{"compound": "orthorhombic AgFeSnSe4", "space_group": "Imma", "method": "PBEsol", "formation energy per atom [eV per atom]": -0.3}
{"compound": "trigonal Ba2NiCu3Si2", "space_group": "P3m1", "method": "SG4", "density of states within about 0.2 eV of the Fermi energy [states/eV per atom]": 0.418}
{"compound": "CrCo4Ga3", "space_group": "P4/mmm", "system": "at 8 GPa", "method": "HISS", "net magnetization [μB per atom]": 0.8, "experiment": "CoCr0.25Ga0.75 (alloy) at ambient pressure: saturation moment per atom 0.35 μB (0 K, quenched, bulk magnetic measurements)"}
{"compound": "tetragonal Y2Sc2O", "space_group": "P4/mmm", "method": "MACE-MPA-0 (machine-learned potential)", "K0 [GPa]": 75}
{"compound": "monoclinic NiOF3", "space_group": "C2/m", "system": "-1.6% uniaxial strain along [010]", "method": "r2SCAN", "net magnetization [μB per atom]": 0.4}
{"compound": "tetragonal V2CrMo3Mn6", "space_group": "I4mm", "system": "at 3 GPa", "method": "MACE-MPA-0 (machine-learned potential)", "average volume per atom [Å³ per atom]": 12}
{"compound": "rhombohedral Sc2SbS", "space_group": "R-3m", "method": "HSE06", "remark": "doubtful: it includes the strain energy of another functional's geometry", "formation energy per atom [eV per atom]": -1.5}
{"compound": "WPt2S4Te2", "space_group": "C2/m", "method": "r2SCAN", "formation energy per atom [eV per atom]": -0.2}